crystal	system	functional	remark	result
N vacancy near the SiO2/polar-GaN interfaces	3.9 Å deep in GaN from interface 1, the Ga-polar (0001) face of GaN in contact with SiO2, 4-fold Ga coordinated	TASK	one site in one model; a metastable level in HSE06; not converged with the cell's size; the same calculation in HSE06 missed its lab check	thermodynamic charge-state transition energy (+3/+2) from the valence band top of GaN 0.11 eV
vacant N site near the boundary between Al2O3 and GaN(0001)	1.5 Å deep in GaN from interface 1, the Ga-polar (0001) face of GaN in contact with Al2O3, 4-fold Ga coordinated	HISS	one site in one model; the defect moves or rebonds away from this site; includes a wider rearrangement of the stack; the same calculation in HSE06 missed its lab check	thermodynamic charge-state transition energy (+1/-1) from the valence band top of GaN 3.90 eV
interstitial H near the interface of pseudomorphic Al0.25Ga0.75N on GaN(0001)	5.0 Å into the Al0.25Ga0.75N from interface 1, the Ga face, (0001), of GaN against Al0.25Ga0.75N, bonded to 1 N at charge +1, bonded to 1 Al + 2 Ga at charge -1	HISS	one site in one model; one charge is only metastable; the same calculation in HSE06 missed its lab check	thermodynamic charge-state transition energy (+1/0) from the valence band top of GaN 4.15 eV